Calculated properties

We ran PBEsol on Ir substituting for Ni in Cu3Au-type SnNi3 (site fraction 1/24) and found that its substitution energy is 0.5 eV.

When Fe substituting for Pt in Pt2B (space group P63/mmc, hexagonal) (site fraction 1/16) is calculated with BLYP (remark: doubtful: it includes the strain energy of another functional's geometry), the substitution energy is 0.2 eV.

We ran PBEsol+D3(BJ) on In substituting for Sn in SnBaO3 (space group Imma, orthorhombic) (site fraction 1/6) (remark: doubtful: it includes the strain energy of another functional's geometry) and found that its substitution energy is 2.4 eV.

When Re substituting for Cu (site 2 of 2) in Cu2ZnSnS4 (space group I-4) (1 in 8) is calculated with r2SCAN+SOC, the substitution energy is 3.3 eV.

We ran optB88-vdW on Pb substituting for Al in Al2YLa (space group P4/mmm, tetragonal) (site fraction 1/16) (remark: doubtful: it includes the strain energy of another functional's geometry) and found that its substitution energy is 0.1 eV.

We ran PET-OMat-S (machine-learned potential) on Sn substituting for In (11-fold site) in In5PdCa (space group P4/mmm, tetragonal) (site fraction 1/20) and found that its substitution energy is 0.0 eV.

When Cl substituting for Br in PdSe6Br2 (space group P-1) (1 in 6) is calculated with rVV10, the substitution energy is -0.1 eV.

When S substituting for N (site 3 of 3) in ordered Sc0.6Al0.4N (space group R-3m, rhombohedral) (site fraction 1/20) is calculated with r²SCAN, the substitution energy is 2.4 eV.

We ran r²SCAN on Re substituting for Nb in NbWS4 (space group P-6m2, hexagonal) (site fraction 1/4) (remark: doubtful: it includes the strain energy of another functional's geometry) and found that its substitution energy is 0.7 eV.

We ran PBEsol on Gd substituting for La in Al3IrLa (space group I4mm, tetragonal) (site fraction 1/5) and found that its substitution energy is 0.1 eV.

We ran PBEsol on Cu substituting for Au in AuRu2Nb2 (space group P4/mbm, tetragonal) (site fraction 1/6) and found that its substitution energy is 0.9 eV.

We ran r2SCAN+rVV10 on Os substituting for Fe in Ga2Pt4FeMn (space group P4/mmm, tetragonal) (site fraction 1/4) (remark: doubtful: it includes the strain energy of another functional's geometry) and found that its substitution energy is 1.7 eV.